W4TiC5 (space group P-6m2) was studied in DFT-HSE06 (remark: doubtful: it includes the strain energy of another functional's geometry), where its formation energy per atom equals -0.2 eV atom⁻¹.
SrInGaSnO6 (space group R3) was studied in DFT-PBEsol, where its formation energy per atom equals -2.0 eV atom⁻¹.
Within r2SCAN+D3(BJ)-ATM, Rb3Tl2InO6 (space group C2/m) is found to have a formation energy per atom of -1.4 eV atom⁻¹.
Within DFT-PBEsol, WRu5N3 (space group P3m1) is found to have a formation energy per atom of 0.3 eV atom⁻¹.
Within MACE-MPA-0 (machine-learned potential), Li2YAlSe2S2 (space group C2) is found to have a formation energy per atom of -1.4 eV atom⁻¹.
Within PET-OMat-S (machine-learned potential), Zr4TeSe3 (space group I4mm) (remark: doubtful: it includes the strain energy of another functional's geometry) is found to have a formation energy per atom of -1.1 eV atom⁻¹.
WRe2S5Te (space group Cm) was studied in optB86b-vdW (remark: doubtful: it includes the strain energy of another functional's geometry), where its formation energy per atom equals -0.5 eV atom⁻¹.
SrCa3Mg6Ga2 (space group R3m) was studied in DFT-PBEsol, where its formation energy per atom equals -0.2 eV atom⁻¹.
Within DFT-r2SCAN, Na2LaBiSe2S2 (space group P2/m) is found to have a formation energy per atom of -1.5 eV atom⁻¹.
Within SCAN, LaRh2AsP (space group I4mm) is found to have a formation energy per atom of -1.1 eV atom⁻¹.
Ca3Cd2Cu2As4 (space group P-3m1) was studied in DFT-r2SCAN, where its formation energy per atom equals -0.8 eV atom⁻¹.
Within MACE-MPA-0 (machine-learned potential), Lu2CuAl3 (space group Cm) is found to have a formation energy per atom of -0.4 eV atom⁻¹.